HSE06 gives Au migration by the interstitial mechanism in diamond-cubic Ge (space group Fd-3m) (path: the lowest for long-range travel, charge +1) (remark: an unconfirmed saddle; the same calculation in r2SCAN missed its lab check) an isotropic part of the saddle-point elastic dipole tensor relative to the orientation-averaged ground state (positive for expansion) of -1.2 eV.

PBEsol gives interstitial aluminum (Al_i) diffusion in rutile germanium oxide (space group P42/mnm, No. 136) (path: the lowest for long-range travel along one line, charge +3) (remark: not checked against measurements) an isotropic part of the saddle-point elastic dipole tensor relative to the orientation-averaged ground state (positive for expansion) of 2.5 eV.